Simulation summary

a-InGaZnO₄ cooled at a rate of 270 × 10¹² K/s, O atom (neighbours Ga at 1.86 Å (which has 5 O), In at 2.16 Å (6 O), In at 2.22 Å (5 O); 2.62 Å from the defect) at interstitial H (charge -1; as H on metal; nearest metals Zn at 1.6 Å, In at 2.1 Å, Ga at 2.3 Å, Ga at 2.9 Å and Ga at 3.0 Å) / LAK on r2SCAN geometries (remark: such values missed their lab check; a learned potential made the glass; usually not the lowest form at this charge) / oxygen-17 quadrupolar coupling C_Q: 4.76 MHz / η (EFG): 0.65
amorphous InGaZnO_x (In/Ga/Zn molar ratio 1/1/2), O atom (bonded to 1 In, 1 Ga and 2 Zn; 2.88 Å from the defect) at an O vacancy holding one H (charge +1; as H on metal; the missing O was bonded to 1 In, 1 Ga and 2 Zn; nearest metals Zn at 2.0 Å, Zn at 2.0 Å, In at 2.2 Å, Ga at 2.5 Å and Zn at 3.4 Å) / LAK on r2SCAN geometries (remark: such values missed their lab check; a learned potential made the glass) / oxygen-17 quadrupolar coupling C_Q: -2.58 MHz
amorphous InGaZnO_x (In/Ga/Zn molar ratio 2/1/1), O atom (bonded to 2 In and 1 Zn; 2.65 Å from the defect) at interstitial H (charge -1; as H on metal; nearest metals Zn at 1.7 Å, Zn at 1.7 Å, In at 2.5 Å, Ga at 3.0 Å and Zn at 3.2 Å) / r2SCAN meta-GGA (remark: such values missed their lab check; a learned potential made the glass; usually not the lowest form at this charge) / oxygen-17 quadrupolar coupling C_Q: 3.02 MHz / η (EFG): 0.64